compound; case; theory; remark; work of separation (at the weakest cut) [J/m²]
C11b WSi2(110)/O/C11b WSi2(110) junction with 7.1 O atoms/nm²; stacking from bottom to top, close-packed rows parallel; PBEsol; "the same calculation in r2SCAN missed its lab check; an idealized interface; a lower structure may exist"; 2.39